Simulation summary

Crystal & System & Functional & Remark & O 1s BE shift (initial state only) vs. mean O BE of the defect-free film [eV] & Defect-induced initial-state shift in the O 1s binding energy of the same atom [eV] \\
\hline
amorphous indium gallium zinc oxide with an atomic ratio of In:Ga:Zn = 4:1:1 & O atom (bonded to 3 In; to 4 In without the defect; 2.60 Å from the defect) at an O vacancy (charge +2; the missing O was bonded to 4 In; nearest metals In at 2.2 Å, In at 2.4 Å, In at 2.5 Å, In at 2.7 Å and In at 3.6 Å) & r²SCAN & not checked against measurements; a learned potential made the glass; without the cell's charged background, about 0.2 eV higher per unit of positive charge; with the core hole its sign may differ & 0.44 & 0.34 \\